Calculated properties

Calculations on an O atom (bonded to 4 Zn; 3.13 Å from the defect) at an O vacancy holding two H (charge 0; as two H on metals; the missing O was bonded to 1 Ga and 3 Zn; nearest metals Ga at 1.6 Å, Zn at 2.1 Å, Zn at 2.2 Å, Zn at 3.0 Å and Zn at 3.5 Å) in amorphous Ga-Zn oxide (Ga:Zn = 1:5) with LAK on r²SCAN geometries (remark: such values missed their lab check; a learned potential made the glass; includes a lasting rearrangement of the glass) yield a quadrupole coupling C_Q of ¹⁷O of -1.36 MHz.
With HSE06 (partly with r²SCAN force constants) + T-matrix and Boltzmann transport, we obtain for the point defect C_N in β-trisilicon tetranitride (space group P63/m) (C at the 2c N site on the threefold axis, relaxed off-centre, charge +1, free-carrier scattering excluded, isotropic average) (remark: the same calculation in r2SCAN missed its lab check on dopants that give free carriers; the defect's scattering is probably a little low; this method makes the pure crystal's conductivity far too high; a defect's relative effect may be much too large) a threshold defect concentration (lowering the lattice thermal conductivity at 300 K by 10%) of 1.8e+19 cm⁻³ and a threshold defect concentration (lowering the lattice thermal conductivity at 300 K by 50%) of 3.1e+20 cm⁻³.
Calculations on a Zr adatom on bare InP(110) with r²SCAN+rVV10 (remark: this method missed its lab check on metal adatoms; the adatom is metastable, as it's lower once it enters or rearranges the surface; it lies within the top layers, so is no ordinary adatom) yield an adsorption energy from the free atom (negative if bound) of -4.564 eV.
Calculations on the etch step Br(g) → Br (on the site's own Ge), with none of the surface's bonds parted (the first reaction of Br• near the Ge-Ge dimer bond of (*Ge)2(*GeCl)GeCl) on Ge(100)(2×1)-Cl, one Cl atop each dimer atom (1.28 nm² surface cell) with r²SCAN+rVV10 (remark: its electronic state is in doubt; without the halogen atom's spin-orbit coupling) yield a zero-point correction to the reaction energy (from the separated reactants to the product) of 0.01 eV.
With ωB97M-V//ωB97X-D3(BJ), we obtain for the gas-phase dissociation TaCl4(hfac) → TaCl3(hfac) + Cl (hfac: hexafluoroacetylacetonato) (remark: not checked against measurements) a bond dissociation energy at 0 K of 3.34 eV.
Calculations on V_O near the interface of amorphous Al2O3 deposited on monolayer WSe2 (2.1 Å from interface 1 in a-Al2O3, coordinated by 3 Al) with r²SCAN+rVV10 (remark: one site in one model; not converged with the cell's size; a lower structure may be missing; the same calculation in HSE06 missed its lab check) yield an effective correlation energy U (charge +1) of -0.65 eV.
Calculations on the etch step (*Ge)SiCl3 + Cl(g) → *Ge• + SiCl4(g) (Cl• breaking the last Si-Ge back bond, from the Si side; once the site has reacted with 2 Cl2) on Si0.5Ge0.5(100)-(2×1), with one Cl on each dimer atom (at a site where one Si atom starts bonded to Cl at 2.07, Cl at 2.07, Cl at 2.09, Cl at 2.68, Ge at 2.55 Å, 1.22 nm² cell) with HSE06-D3(BJ)//r²SCAN+rVV10 (remark: not checked against measurements; includes the strain of a crowded layer; one random arrangement of the alloy; other bonds change too; without the halogen atom's spin-orbit coupling) yield a reaction energy (from the separated reactants to the separated products) of -4.13 eV and a reaction energy (from the separated reactants to the adsorbed products, before desorption) of -4.53 eV.
With r2SCAN meta-GGA, we obtain for an O atom (bonded to 1 In and 2 Ga; 2.88 Å from the defect) at an O vacancy with one H 2.3 Å away (charge +1; as H on metal; the missing O was bonded to 1 In, 1 Ga and 1 Zn; the metals nearest to the vacant site are In at 2.1 Å, Zn at 2.4 Å, Ga at 3.3 Å, In at 3.5 Å and Zn at 3.7 Å) in amorphous InGaZnO4 of low density (5.24 g/cm³) (remark: not checked against measurements; a learned potential made the glass; includes a lasting rearrangement of the glass; without the cell's charged background, about 0.2 eV higher per unit of positive charge; with the core hole its sign may differ) an initial-state O 1s binding-energy shift (relative to its element's mean in the defect-free film) of 0.44 eV and an initial-state O 1s binding-energy shift (relative to the same atom without the defect) of 0.27 eV.
With ωB97M-V/C-PCM//B3LYP-D4, we obtain for the aqueous-phase HF2⁻ + Ge(OGeH3)3-GeH3 step cleaving the Ge-Ge bond (cluster representation of germanium with native oxide) (1 M etchant, 3 more waters treated explicitly, associative channel) (remark: this method missed its lab check; the change with temperature is unreliable; rough, as its top isn't a saddle; ωB97M-V's barriers for Ge and SiGe are far above those from measured etch rates) a log10 of the Eyring rate per bond in s⁻¹ (80 °C, 1 mol/L of etchant) of -10.7.
With r2SCAN meta-GGA, we obtain for an O atom (bonded to 2 Ga and 1 Zn; to 2 Ga and 2 Zn without the defect; 3.15 Å from the defect) at an O vacancy (charge +2; the missing O was bonded to 1 Ga and 3 Zn; nearest metals Zn at 2.0 Å, Zn at 2.0 Å, Ga at 2.2 Å, Zn at 2.8 Å and Ga at 3.0 Å) in a-In–Ga–Zn–O with cation ratio In:Ga:Zn = 1:3:6 (remark: such values missed their lab check; a learned potential made the glass; includes a lasting rearrangement of the glass) a quadrupole coupling C_Q of ¹⁷O of 4.37 MHz and a field-gradient asymmetry η of 0.41.
With PBEsol ΔSCF on r²SCAN+rVV10 geometries, we obtain for a surface Ga atom (bonded to 4 O, and to Cl of the adsorbate; 0.3 Å below the adsorbate-free surface's top heavy atom) beside reacted HfCl4 (split into Cl3Hf (on Ga and O) and Cl (on Ga)) on bare β-Ga2O3(010) (coverage 0.73 per nm²) (remark: its lab check passed, but had no case like this; the surface is metastable, as it has a lower form; other products may be lower) a core-level Ga 2p3/2 binding-energy shift (relative to the substrate's own line) of 0.14 eV.
With r2SCAN meta-GGA, we obtain for Sb substituted for Si at the (211) twin boundary of C11b-type WSi2 (solute swapped for a Si atom 1.2 Å from the plane of the boundary, one per 0.85 nm² of boundary area) (remark: not checked against measurements) a segregation energy from a substitutional site in bulk WSi2 (negative if bound) of -0.40 eV.
Calculations on gaseous Rh(cyclo[C(CH2CH2)CHCHCHCH])(CO)2 with ωB97M-V//ωB97X-D3(BJ) yield a ground-state spin multiplicity of 2.
Calculations on Na/Ga co-substituted wurtzite ZnO with cation-site fractions of 16.7% Na and 16.7% Ga (zero pressure, one Zn32Na8Ga8O48 SQS) with HSE06 on r²SCAN+rVV10 geometries (remark: this method missed its lab check) yield a calculated band gap (counting any defect levels) of 1.8 eV.
Calculations on W solute in trigonal Al3Ni2 (space group P-3m1) (chemical potentials bounded by the elemental phases or spontaneous vacancy formation, competing compounds not considered) with PBEsol on r²SCAN geometries (remark: the same calculation in r2SCAN missed its lab check) yield an equilibrium activation energy of diffusion by Al vacancies, from its most stable site (Ni-rich) of 2.97 eV and an equilibrium activation energy of diffusion by Al vacancies, from its most stable site (Al-rich) of 4.26 eV.
With rev-vdW-DF2, we obtain for CH3F on the θ-CuAl2(101) surface terminated by Al and Cu (remark: this method missed its lab check on binding energies) a harmonic free energy of adsorption at 10 Pa (200 °C) of 0.76 eV, a harmonic free energy of adsorption at 10 Pa (300 °C) of 0.94 eV and a harmonic free energy of adsorption at 10 Pa (400 °C) of 1.13 eV.